First-principles data

Compound	Symmetry	Method	Remark	ΔE_mix vs. P-3m1 AuCuSn2 and P-3m1 AuCuIn2 [meV per atom]
Au2Cu2InSn3	P3m1, #156	revPBE+D3(BJ)	doubtful: it includes the strain energy of another functional's geometry	-11.63